DFT results

When the reaction Mo(PhEt)* → Mo(cyclo[C(CHCH3)CHCHCHCHCH])* + H* on Mo(321) (PhEt: ethylbenzene) is calculated with rev-vdW-DF2 (remark: the barrier may be too low, as DFT didn't follow the whole path), the transition-state C–H bond length for the bond being broken is 1.49 Å, the rigid-slab imaginary frequency at the first-order saddle point, given as a positive number is 828 cm⁻¹, the q<sub>Bader</sub>(ads) at the TS is -0.55 e and the ΔZPE‡ (forward) is -0.05 eV.
When the reaction Ru(acac)2* → Ru(CH3C(O)CC(CH3)O)(acac)* + H* on Ru/Si-terminated CsCl-type RuSi(110) (acac: acetylacetonate) is calculated with rev-vdW-DF2, the transition-state C–H bond length for the bond being broken is 1.55 Å, the rigid-slab imaginary frequency at the first-order saddle point, given as a positive number is 813 cm⁻¹, the q<sub>Bader</sub>(ads) at the TS is -1.23 e and the ΔZPE‡ (forward) is -0.17 eV.
When the reaction cyclo[C(CHCH2)CH(O)CHCHCHCH]* + O* → cyclo[C(CHCH)CH(O)CHCHCHCH]* + OH* on Ru(10-15) is calculated with rev-vdW-DF2, the transition-state C–H bond length for the bond being broken is 1.40 Å, the forming H-O bond distance at the TS is 1.23 Å, the rigid-slab imaginary frequency at the first-order saddle point, given as a positive number is 1478 cm⁻¹, the q<sub>Bader</sub>(ads) at the TS is -1.78 e and the ΔZPE‡ (forward) is -0.24 eV.
We ran rev-vdW-DF2 on the conversion of adsorbed CH<sub>3</sub>CH(CH)NC(CH<sub>3</sub>)NCH(CH)CH<sub>3</sub> and adsorbed oxygen into adsorbed CH<sub>3</sub>CH(C)NC(CH<sub>3</sub>)NCH(CH)CH<sub>3</sub> and adsorbed OH on Co(0001) and found that its transition-state C–H bond length for the bond being broken is 1.40 Å, its forming H-O bond distance at the TS is 1.29 Å, its rigid-slab imaginary frequency at the first-order saddle point, given as a positive number is 1510 cm⁻¹, its q<sub>Bader</sub>(ads) at the TS is -2.02 e and its ΔZPE‡ (forward) is -0.13 eV.
When the reaction iPr-amd* → CH3CH(CH3)NC(CH3)NC(CH3)CH3* + H* on Ni-terminated δ-Ni2Si(100) (axes b < a < c) (iPr-amd: N,N'-diisopropylacetamidinate) is calculated with rev-vdW-DF2, the transition-state C–H bond length for the bond being broken is 1.49 Å, the rigid-slab imaginary frequency at the first-order saddle point, given as a positive number is 836 cm⁻¹, the q<sub>Bader</sub>(ads) at the TS is -0.35 e and the ΔZPE‡ (forward) is -0.19 eV.
We ran rev-vdW-DF2 on CH<sub>3</sub>CH<sub>2</sub>CH<sub>2</sub>CH<sub>3</sub>* → CH<sub>3</sub>CH<sub>2</sub>CH<sub>2</sub>CH<sub>2</sub>* + H* on the Ni/Si-terminated NiSi(010) surface (lattice parameters b < a < c) and found that its transition-state C–H bond length for the bond being broken is 1.40 Å, its rigid-slab imaginary frequency at the first-order saddle point, given as a positive number is 1343 cm⁻¹, its q<sub>Bader</sub>(ads) at the TS is -0.25 e and its ΔZPE‡ (forward) is -0.16 eV.
When the reaction CHCHC(O)CHCC* → CCHC(O)CHCC* + H* on Rh(211) is calculated with rev-vdW-DF2, the transition-state C–H bond length for the bond being broken is 1.59 Å, the rigid-slab imaginary frequency at the first-order saddle point, given as a positive number is 767 cm⁻¹, the q<sub>Bader</sub>(ads) at the TS is -1.11 e and the ΔZPE‡ (forward) is -0.14 eV.
We ran rev-vdW-DF2 on CH<sub>3</sub>C(C)CH<sub>3</sub>* dissociation to CH<sub>3</sub>C(C)CH<sub>2</sub>* + H* at the (111) surface of iridium and found that its transition-state C–H bond length for the bond being broken is 1.47 Å, its rigid-slab imaginary frequency at the first-order saddle point, given as a positive number is 726 cm⁻¹, its q<sub>Bader</sub>(ads) at the TS is -0.25 e and its ΔZPE‡ (forward) is -0.13 eV.
We ran rev-vdW-DF2 on the reaction Ti(CH3)2Cp2* → Ti(cyclo[CCHCHCHCH])(CH3)2(Cp)* + H* on Si-terminated TiSi(210) (axes b < c < a) and found that its transition-state C–H bond length for the bond being broken is 1.53 Å, its rigid-slab imaginary frequency at the first-order saddle point, given as a positive number is 469 cm⁻¹, its q<sub>Bader</sub>(ads) at the TS is -0.75 e and its ΔZPE‡ (forward) is -0.19 eV.
We ran rev-vdW-DF2 on the reaction Ta((CH3)3CN)(N(CH3)2)3* → Ta(CH3C(CH2)(CH3)N)(N(CH3)2)3* + H* on Si-terminated TaSi2(10-12) and found that its transition-state C–H bond length for the bond being broken is 1.67 Å, its rigid-slab imaginary frequency at the first-order saddle point, given as a positive number is 1064 cm⁻¹, its q<sub>Bader</sub>(ads) at the TS is -1.95 e and its ΔZPE‡ (forward) is -0.21 eV.
We ran rev-vdW-DF2 on CoAl(110), Al/Co-terminated: cyclo[CH(CH<sub>2</sub>CH<sub>3</sub>)CH<sub>2</sub>CH<sub>2</sub>CH<sub>2</sub>CH<sub>2</sub>]* → cyclo[C(CH<sub>2</sub>CH<sub>3</sub>)CH<sub>2</sub>CH<sub>2</sub>CH<sub>2</sub>CH<sub>2</sub>]* + H* and found that its transition-state C–H bond length for the bond being broken is 1.67 Å, its rigid-slab imaginary frequency at the first-order saddle point, given as a positive number is 921 cm⁻¹, its q<sub>Bader</sub>(ads) at the TS is -0.31 e and its ΔZPE‡ (forward) is -0.17 eV.
We ran rev-vdW-DF2 on the dissociation of adsorbed CH<sub>2</sub>NH<sub>2</sub> into adsorbed CHNH<sub>2</sub> and adsorbed H on the Si-terminated (021) surface of C49-TiSi<sub>2</sub> (indexed with a < c < b) and found that its transition-state C–H bond length for the bond being broken is 1.64 Å, its rigid-slab imaginary frequency at the first-order saddle point, given as a positive number is 1043 cm⁻¹, its q<sub>Bader</sub>(ads) at the TS is -0.95 e and its ΔZPE‡ (forward) is -0.19 eV.
We ran rev-vdW-DF2 on the decomposition of chemisorbed or physisorbed CCHCHCHC to surface-bound CCHCHCC and H on Al/Ni-terminated NiAl(110) (remark: a much lower path may exist) and found that its transition-state C–H bond length for the bond being broken is 1.57 Å, its rigid-slab imaginary frequency at the first-order saddle point, given as a positive number is 901 cm⁻¹, its q<sub>Bader</sub>(ads) at the TS is -2.69 e and its ΔZPE‡ (forward) is -0.19 eV.
When *C<sub>2</sub>H<sub>2</sub> → *CHC + *H on Mo<sub>5</sub>Si<sub>3</sub>(110) (Si-terminated) is calculated with rev-vdW-DF2, the transition-state C–H bond length for the bond being broken is 1.54 Å, the rigid-slab imaginary frequency at the first-order saddle point, given as a positive number is 994 cm⁻¹, the q<sub>Bader</sub>(ads) at the TS is -1.44 e and the ΔZPE‡ (forward) is -0.20 eV.
We ran rev-vdW-DF2 on the reaction CH3CH(CH2)CH3* → CH3C(CH2)CH3* + H* on Al-terminated Al3Ta(110) and found that its transition-state C–H bond length for the bond being broken is 2.03 Å, its rigid-slab imaginary frequency at the first-order saddle point, given as a positive number is 210 cm⁻¹, its q<sub>Bader</sub>(ads) at the TS is -0.82 e and its ΔZPE‡ (forward) is -0.15 eV.
We ran rev-vdW-DF2 on formation of cyclo[CCHCH(O)CH<sub>2</sub>CH<sub>2</sub>CH]* and H* from cyclo[CH(O)CH<sub>2</sub>CH<sub>2</sub>CHCHCH]* on the W(110) facet and found that its transition-state C–H bond length for the bond being broken is 1.60 Å, its rigid-slab imaginary frequency at the first-order saddle point, given as a positive number is 992 cm⁻¹, its q<sub>Bader</sub>(ads) at the TS is -1.75 e and its ΔZPE‡ (forward) is -0.14 eV.
We ran rev-vdW-DF2 on the reaction Ti(C2H5)Br3* → Ti(C2H4)Br3* + H* on Al-terminated Al3Ti(110) and found that its transition-state C–H bond length for the bond being broken is 1.64 Å, its rigid-slab imaginary frequency at the first-order saddle point, given as a positive number is 1281 cm⁻¹, its q<sub>Bader</sub>(ads) at the TS is -2.34 e and its ΔZPE‡ (forward) is -0.20 eV.
We ran rev-vdW-DF2 on the reaction acac* → CH3C(O)CHC(CH2)O* + H* on Si-terminated MnP-type RhSi(011) (axes b < a < c) (acac: acetylacetonate) and found that its transition-state C–H bond length for the bond being broken is 1.71 Å, its rigid-slab imaginary frequency at the first-order saddle point, given as a positive number is 382 cm⁻¹, its q<sub>Bader</sub>(ads) at the TS is -1.39 e and its ΔZPE‡ (forward) is -0.18 eV.
When CH<sub>3</sub>NCH(ads) → CH<sub>2</sub>NCH(ads) + H(ads) on ε-TaN(10-11) (N termination) is calculated with rev-vdW-DF2, the transition-state C–H bond length for the bond being broken is 1.44 Å, the rigid-slab imaginary frequency at the first-order saddle point, given as a positive number is 1317 cm⁻¹, the q<sub>Bader</sub>(ads) at the TS is -1.14 e and the ΔZPE‡ (forward) is -0.14 eV.
When the decomposition of chemisorbed or physisorbed CH<sub>3</sub>C(CH<sub>2</sub>)CH<sub>2</sub> to surface-bound CH<sub>3</sub>C(CH)CH<sub>2</sub> and H on N/Ti-terminated TiN(100) is calculated with rev-vdW-DF2, the transition-state C–H bond length for the bond being broken is 1.51 Å, the rigid-slab imaginary frequency at the first-order saddle point, given as a positive number is 761 cm⁻¹, the q<sub>Bader</sub>(ads) at the TS is -0.59 e and the ΔZPE‡ (forward) is -0.17 eV.
We ran rev-vdW-DF2 on the decomposition of chemisorbed or physisorbed CH<sub>2</sub>C to surface-bound CHC and H on Si/Ti-terminated Ti<sub>5</sub>Si<sub>3</sub>(0001) (remark: the program warned about an electronic state) and found that its transition-state C–H bond length for the bond being broken is 1.45 Å, its rigid-slab imaginary frequency at the first-order saddle point, given as a positive number is 643 cm⁻¹, its q<sub>Bader</sub>(ads) at the TS is -2.00 e and its ΔZPE‡ (forward) is -0.09 eV.
We ran rev-vdW-DF2 on dissociation of adsorbed CH<sub>2</sub>N into HCN* and H* on Si-terminated t-MoSi<sub>2</sub>(112) (tetragonal) (remark: the barrier may be too low, as DFT didn't follow the whole path) and found that its transition-state C–H bond length for the bond being broken is 1.69 Å, its rigid-slab imaginary frequency at the first-order saddle point, given as a positive number is 606 cm⁻¹, its q<sub>Bader</sub>(ads) at the TS is -2.06 e and its ΔZPE‡ (forward) is -0.19 eV.
When the conversion of adsorbed CH<sub>2</sub>NCH<sub>2</sub> and adsorbed oxygen into adsorbed CH<sub>2</sub>NCH and adsorbed OH on Cu(111) is calculated with rev-vdW-DF2, the transition-state C–H bond length for the bond being broken is 1.44 Å, the forming H-O bond distance at the TS is 1.23 Å, the rigid-slab imaginary frequency at the first-order saddle point, given as a positive number is 1465 cm⁻¹, the q<sub>Bader</sub>(ads) at the TS is -1.27 e and the ΔZPE‡ (forward) is -0.16 eV.
We ran rev-vdW-DF2 on IrAl(110), Al/Ir-terminated: cyclo[CH<sub>2</sub>CH<sub>2</sub>CH<sub>2</sub>CH<sub>2</sub>CH]* → cyclo[CH<sub>2</sub>CH<sub>2</sub>CH<sub>2</sub>CHCH]* + H* and found that its transition-state C–H bond length for the bond being broken is 1.58 Å, its rigid-slab imaginary frequency at the first-order saddle point, given as a positive number is 681 cm⁻¹, its q<sub>Bader</sub>(ads) at the TS is -0.17 e and its ΔZPE‡ (forward) is -0.14 eV.